DFT results

FeLiSe2 in #156 was studied in r2SCANh, where its calculated Eg^dir equals 1.50 eV, its mass density equals 3.93 g/cm3 and its decomposition energy (negative if stable) equals 109 meV/atom.
InMnTi2 in #225 was studied in r2SCAN meta-GGA, where its net magnetic moment μ equals 0.24 μB/atom.
AuTa3Sr in #51 was studied in r2SCAN meta-GGA, where its volume equals 23.0 Å^3/atom.
Within HSE06 hybrid DFT, Cd2VO7P in #4 is found to have a calculated VBM–CBM gap of 4.48 eV.
Pd2Ir2S5 in P1 was studied in r2SCAN+rVV10, where its formation energy equals -0.40 eV/atom.
Within r2SCAN+rVV10, hexagonal antiperovskite BiBa3N is found to have a volume of 33.6 Å^3/atom.
Within r2SCAN+rVV10, Zn3Co2Sb4 in #12 is found to have a volume of 20.2 Å^3/atom.
antiperovskite InMn3N in #221 was studied in r2SCAN meta-GGA, where its shear modulus equals 63 GPa and its Young modulus equals 156 GPa.
Within r2SCAN+rVV10, WSi2O7 in C2 is found to have a formation energy of -2.75 eV/atom.
Within r2SCAN meta-GGA, NbCuO4 in #140 is found to have a mass density of 6.35 g/cm3, a decomposition energy (negative if stable) of 79 meV/atom and an E_coh of 5.48 eV/atom.
Ti5As2 in P21/m was studied in r2SCAN+rVV10 (remark: the magnetic order is undecided), where its maximum on-site magnetic moment equals 0.47 μB, its net magnetization equals 0.00 T, its abs((N_↑ − N_↓)/(N_↑ + N_↓)) at EF equals 0.00 % and its energy by which FM order is favored over the best competing order equals -4 meV per magnetic atom.
Within r2SCAN+U, Ni2La3SrO8 in #38 (remark: the magnetic order is undecided) is found to have a maximum on-site magnetic moment of 1.53 μB, a net magnetization of 0.19 T and an energy by which FM order is favored over the best competing order of 0.0 meV per magnetic atom.